Computed values

In-Ga-O in the amorphous phase (In:Ga at. ratio 2:1), O atom (bonded to 3 In and 1 Ga; 3.38 Å from the defect) at an O vacancy (charge +2; the missing O was bonded to 4 In; nearest metals In at 2.1 Å, In at 2.2 Å, In at 2.4 Å, In at 2.7 Å and In at 3.2 Å)
functional: r²SCAN
remark: not checked against measurements; a learned potential made the glass; without the cell's charged background, about 0.2 eV higher per unit of positive charge; with the core hole its sign may differ
O 1s binding energy shift without final-state effects, relative to the O average in the defect-free film: 0.54 eV
O 1s BE shift (initial state only, same atom, defective minus pristine): -0.07 eV

diamond-cubic Ge, defect pair of a substitutional carbon dopant and a substitutional indium dopant (CGe–InGe), experimental lattice constants, q = -1, C_3v point group
functional: HSE06
mean C–Ge distance over 3 neighbors of the defect C atom in a 64-site cell with one k-point: 2.055 angstrom

isolated Ir adatom on strained Ag(111) (in-plane ε_xx = ε_yy = −3%)
functional: PBEsol
remark: not checked against measurements; functionals disagree on its spin
minimum activation energy for surface diffusion by hopping: 0.096 eV

surface reaction SiF3N(CH3)2_ads → SiF2N(CH3)2_ads + F_ads on C54-type TiSi2(131) terminated by both Si and Ti atoms (axis convention a < b < c)
functional: rev-vdW-DF2
remark: DFT didn't follow the whole path
length of the breaking Si-F bond in the transition state: 1.65 angstrom
ν‡ (magnitude of the imaginary frequency, fixed slab): 73 cm-1
net adsorbate charge at the transition state from Bader analysis: -0.32 e
change in forward activation energy on including zero-point energy: -0.03 eV

ordered Ga0.25Al0.75P (P-43m, #215), tungsten at an interstitial site (W_i), ordered alloy
functional: r²SCAN
Bader charge on W for defect charge state q = +3: 0.73 e
Bader charge on W for defect charge state q = +2: 0.49 e
Bader charge on W for defect charge state q = +1: 0.19 e
Bader charge on W for defect charge state q = 0: -0.10 e

amorphous InGaZnO4 quenched at 270 K/ps, In atom (neighbours O at 2.06, 2.07, 2.09 and 2.09 Å; nearest metal In at 3.40 Å; 3.56 Å from the defect) at an O vacancy holding one H (charge 0; as H on metal; the missing O was bonded to 2 In, 1 Ga and 1 Zn; nearest metals In at 2.1 Å, Zn at 2.2 Å, In at 2.3 Å, Ga at 3.2 Å and Ga at 3.4 Å)
functional: HSE06 on r2SCAN geometries
remark: a learned potential made the glass; it may ionize in a larger cell; this form is never the stable one in HSE06
spin-up minus spin-down s-electron count in the atomic PAW sphere: 0.003 electrons
atomic p spin population (PAW sphere): 0.000 electrons
local d spin magnetization in the PAW sphere: 0.000 electrons

GaMe3 adsorbed on InP(100)-(2×2), ending in P dimers with one H each, undissociated, 0.72 molecules/nm²
functional: r2SCAN+rVV10
remark: at best metastable, as a reacted form is lower in r2SCAN+rVV10
adsorbate charge state from Bader charge analysis (net charge, electron gain negative): -0.14 e
vacuum energy level shift on adsorption: 0.31 eV

AlH(CH3)2 adsorbed on the CO-precovered Al-terminated RuAl(100) surface (11.2 CO/nm²), surface cell area 1.07 nm²
functional: rev-vdW-DF2
remark: an adsorbed state may be short-lived
d(Al–C) in the adsorbate: 1.96 angstrom
d(Al–H) in the adsorbate: 1.60 angstrom

near-interfacial V_O defect with one H atom added, a-Al2O3 on a-SiO2, depth in a-SiO2 = 1.7 Å, relative to interface 1
functional: HSE06
remark: one site in one model; the passivant doesn't stay bonded at the defect; not checked against measurements
binding energy (positive if bound) relative to interstitial H 4.3 Å into the amorphous SiO2, Fermi level at the VBM of amorphous Al2O3: -0.12 eV

regular silicon-silicon bond near the interface of SiO2 on Si0.75Ge0.25(001) biaxially strained to match silicon, 1.5 Å from interface 1 on the Si0.75Ge0.25 side, at a site with 1 O and 3 Si nearest neighbours
functional: r²SCAN
remark: one site in one model; shallow levels aren't counted
stable charge state q for E_F anywhere in the Si0.75Ge0.25 band gap: 0.00 e

layered hexagonal (held flat) AlN with B on 8.33% of the cation sites and Y on 8.33% of the cation sites, stress-free, one quasi-random Al40B4Y4N48 cell
functional: r²SCAN
remark: not checked against measurements
relative energy (wurtzite phase = 0): 278.2 meV per formula unit

amorphous In-Ga-Zn oxide (In:Ga:Zn = 4:1:1), In atom (bonded to 6 O; 3.63 Å from the defect) at an O vacancy (charge 0; the missing O was bonded to 4 In; nearest metals In at 1.6 Å, In at 1.9 Å, In at 2.0 Å, In at 2.7 Å and In at 3.6 Å)
functional: LAK on r2SCAN geometries
remark: such values missed their lab check, which had only other elements; a learned potential made the glass
indium-115 quadrupolar coupling C_Q: -239 MHz

In-Ga-O in the amorphous phase (In:Ga at. ratio 1:5), Ga atom (with a share of the trapped electrons; neighbours O at 1.90, 1.91 and 1.92 Å; H at 2.17 Å; nearest metal Ga at 2.38 Å; 1.44 Å from the defect) at an O vacancy holding one H (charge -1; as H on metal; the missing O was bonded to 1 In and 2 Ga; nearest metals Ga at 1.4 Å, Ga at 1.6 Å, In at 2.4 Å, Ga at 2.8 Å and Ga at 3.4 Å)
functional: r2SCAN ΔSCF
remark: not checked against measurements; a learned potential made the glass; metals trap two of the electrons, and in HSE06 such forms are almost never as stable as charge +1; without the cell's charged background, about 0.2 eV higher per unit of positive charge
Ga 2p core-level shift (CLS) from the mean Ga binding energy in the pristine film: -0.56 eV

β-phase Si3N4(0001) at coverages of 6.0 NH2 nm⁻² and 6.0 NH nm⁻², reaction N-H* + ZnMe2 → N-ZnMe* + CH4 (first ligand exchange), 1.50 nm² supercell
functional: HSE06-D3(BJ)//r2SCAN+rVV10
calculated band gap of the thin slab before the reaction step (surface states included): 4.14 eV
highest occupied level of the slab relative to the vacuum level before the reaction: -4.86 eV
vacuum-referenced LUMO level of the slab prior to the reaction: -0.73 eV
calculated thin-slab E_g at the TS including surface states: 4.34 eV
calculated thin-slab band gap with surface states for the product surface after any gaseous product has desorbed: 4.13 eV
vacuum-aligned highest occupied eigenvalue of the slab in the final state without any gas-phase product: -4.98 eV

Ga-Zn-O in the amorphous phase (Ga:Zn at. ratio 1:2), O atom (bonded to 2 Ga and 1 Zn; 2.73 Å from the defect) at interstitial H (charge -1; as H on metal; nearest metals Zn at 1.6 Å, Zn at 2.0 Å, Zn at 2.4 Å, Ga at 2.5 Å and Ga at 2.9 Å)
functional: r²SCAN
remark: not checked against measurements; a learned potential made the glass; usually not the lowest form at this charge; includes a lasting rearrangement of the glass; without the cell's charged background, about 0.2 eV higher per unit of positive charge; with the core hole its sign may differ
O 1s binding energy shift without final-state effects, relative to the O average in the defect-free film: 0.04 eV
O 1s BE shift (initial state only, same atom, defective minus pristine): -0.14 eV

In-Zn-O in the amorphous phase (In:Zn at. ratio 1:3), O atom (bonded to 4 Zn; 2.41 Å from the defect) at interstitial H (charge -1; as a hydroxyl; nearest metals Zn at 2.4 Å, Zn at 2.4 Å, Zn at 2.7 Å, Zn at 2.8 Å and Zn at 2.9 Å)
functional: HSE06 on r2SCAN geometries
remark: such values missed their lab check; a learned potential made the glass; it may ionize in a larger cell; metals trap two of the electrons, and in HSE06 such forms are almost never as stable as charge +1; includes a lasting rearrangement of the glass
C_Q (e²qQ/h) of ¹⁷O: -1.63 MHz